At the r2SCAN level, a neutral O interstitial (Oᵢ) in MoHfAs₂ [Imm2, no. 44] (36-atom supercell) shows a density of states within about 0.4 eV of the Fermi energy of 0.245 states/eV per atom. According to PBE, a Cu substitutional on Ni (Cu_Ni) in CaF2-type NiSi₂ (25% Cu doping) has a density of states within about 0.4 eV of the Fermi energy of 0.326 states/eV per atom. According to PBEsol, a substitutional P dopant (P_Sn) (site 1 of 2) in Sn [P6₃/mmc, no. 194] (12.5% P doping) (remark: doubtful) has a density of states within about 0.4 eV of the Fermi energy of 0.219 states/eV per atom. According to PBE+D3(BJ), a Bi substitutional on Mo (Bi_Mo) in VMoSe₄ [P6̄m2, no. 187] (site fraction 1/4) has a density of states within about 0.4 eV of the Fermi energy of 0.545 states/eV per atom, an electron spin polarization in an energy window around E_F of -17.38 %, a total magnetization of the cell of 3.333 μB and a largest atomic spin magnetic moment of 0.849 μB.